At the GGA-PBEsol level, a vanadium-on-Ti substitution in Cs2TiF6 (cesium hexafluorotitanate(IV)) (Fm-3m) (1 in every 4 substituted) shows a total spin magnetic moment of the cell of 1 μB and a max. atomic spin moment ms of 0.822 μB.
At the SevenNet-l3i5 (machine-learned potential) level, a Mn-on-Pt substitution (Mn_Pt) in Pt2In3 (P-3m1) (1 in every 12 substituted) shows a substitution energy of 1.57 eV.
According to PBEsol+DMFT, a Mg-on-Mn substitution (Mg_Mn) in MnNi6Sb (P-6m2) (16.7% Mg-doped) (remark: not the ground state) has a largest persistent d-electron local moment in the paramagnet of 3.655 μB and a maximum instantaneous local moment of a d shell of 3.791 μB.
According to GGA-PBEsol, neutral Cu on the Co site (Cu_Co) (next to 6 Co, 4 Cu and 2 Ni) in Co4NiCu3 (R-3m) (supercell size: 32 atoms, reference: pure elements) has a formation enthalpy of 0.09 eV.